* amorphous indium gallium zinc oxide with an atomic ratio of In:Ga:Zn = 4:1:1, O atom (bonded to 3 In and 1 Zn at 2.05 to 2.24 Å), defect-free, melt-quenched sample 2: r²SCAN with semicore states (remark: such values missed their lab check; a learned potential made the glass) ¹⁷O quadrupole coupling C_Q (eQV_zz/h) 1.79 MHz
* Zn-doped polar orthorhombic ZrO₂ (Pca2₁) with Zn on 9.38% of cation sites and charge-compensating vacancies on 4.69% of O sites, fully relaxed, one Zr₂₉Zn₃O₆₁ special quasirandom structure (SQS), single-domain, x_1 along the long axis and x_3 along P, with P referenced to fluorite: DFT-LDA (remark: not checked against measurements) piezo coefficient d33 -2.3 pm/V, piezo coefficient d31 1.6 pm/V, piezo coefficient d32 -3.5 pm/V, piezo coefficient d15 -0.9 pm/V, piezo coefficient d24 12.2 pm/V, d33,f of a substrate-clamped film along the c axis -3.10 pm/V